Computed values

formula  system  theory  remark  minimum Hf–O bond length [Å]  maximum Hf–O bond length [Å]  interatomic distance of the Hf-Cl bond (substrate to adsorbate) [Å]
amorphous HfO₂ surface at a coverage of 6.7 OH per nm²  surface Hf atom (bonded to 6 O, and to Cl of the adsorbate; 3.3 Å below the adsorbate-free surface's top heavy atom) beside intact adsorbed SiMe3Cl, coverage 0.84 per nm²  r2SCAN+rVV10  one small patch, and a learned potential made the glass  1.97  2.26  3.07